DFT results

* amorphous oxide of In and Zn in the atomic ratio 1:5, O atom (bonded to 4 Zn; 2.76 Å from the defect) at an O vacancy holding one H (charge +1; as H on metal; the missing O was bonded to 1 In and 4 Zn; nearest metals Zn at 1.8 Å, Zn at 2.2 Å, In at 2.2 Å, Zn at 2.6 Å and Zn at 2.7 Å): LAK on r2SCAN geometries (remark: such values missed their lab check; a learned potential made the glass) quadrupole coupling C_Q of ¹⁷O 1.88 MHz
* self-trapped holes (a peroxide at charge +2) in amorphous In-Zn oxide (In:Zn = 2:1), on atoms within a few Å of an O site at the top of the valence band, originally bonded to Zn at 1.89 Å, Zn at 1.90 Å, Zn at 1.94 Å, Zn at 2.02 Å: DFT (r2SCAN) (remark: a learned potential made the glass; not checked against measurements, and a related check on crystals missed; a single hole may be bound too weakly; one site in one model; includes a lasting rearrangement of the glass; a lower form of another sort isn't counted; the holes would rather be in the valence band) effective correlation energy U -0.79 eV
* unsupported 6-cation-layer ZrO2 (100) slab cleaved from the antipolar Pbca phase, indexed on a 10.1 × 5.3 × 5.1 Å cell, with 1 NH3 taken up on each face per 27 Å² cell: LDA on r2SCAN+rVV10 geometries (remark: not checked against measurements; sensitive to the arrangement of H) magnitude of the difference between its faces' vacuum levels 0.01 eV
* clean (001) surface of monoclinic HfO2, ordered monolayer of the phosphonic acid C10H6F17O3P (R-PO(OH)2 → RPO3H* + H*, R = 1H,1H,2H,2H-perfluorodecyl, H* on a surface anion), 3.79 molecules per nm², 1 per cell: rev-vdW-DF2 (remark: this kind of calculation missed its lab check; includes a rearrangement of the surface) monolayer thickness (from the uncoated surface's top atom to the molecules', not counting H) 14.7 Å